Calculated properties

Ru$_2$Al$_3$ (I4/mmm), Ar diffusing interstitially by r2SCAN+rVV10 on rescaled r2SCAN geometries (remark: not checked against measurements; the small cell strains the interstitial, raising its energy; the small cell strains the saddle, raising its energy; a lower path may have been missed) => migration energy for three-dimensional diffusion excluding zero-point energy 2.00 eV, E$_m$ for 3D diffusion (incl. r2SCAN ZPE) 1.99 eV
Nb2N (P-31m), C migration by the interstitial mechanism, at rest C takes a site of N and pushes that atom out by r2SCAN+rVV10 on rescaled r2SCAN geometries (remark: not checked against measurements; the lowest interstitial has a host atom off its site, which may take a high barrier to reach; in the undisturbed crystal it would dissolve less, bind to vacancies more strongly and perhaps move faster; reaching this path from the most stable site may cost more) => migration energy for three-dimensional diffusion excluding zero-point energy 3.50 eV, E$_m$ for 3D diffusion (incl. r2SCAN ZPE) 3.45 eV
vanadium disilicide (VSi$_2$) (P6$_2$22), B diffusing interstitially by r2SCAN+rVV10 on rescaled r2SCAN geometries (remark: not checked against measurements; reaching this path from the most stable site may cost more) => migration energy for three-dimensional diffusion excluding zero-point energy 2.44 eV, E$_m$ for 3D diffusion (incl. r2SCAN ZPE) 2.40 eV
tungsten mononitride (WN) (Pm-3m), Cl diffusing interstitially, at rest Cl takes a site of N and pushes that atom out by PBEsol on rescaled r2SCAN geometries (remark: not checked against measurements; the lowest interstitial has a host atom off its site, which may take a high barrier to reach; in the undisturbed crystal it would dissolve less, bind to vacancies much more strongly and perhaps move faster; a lower path may have been missed) => migration energy for three-dimensional diffusion excluding zero-point energy 4.84 eV, E$_m$ for 3D diffusion (incl. r2SCAN ZPE) 4.82 eV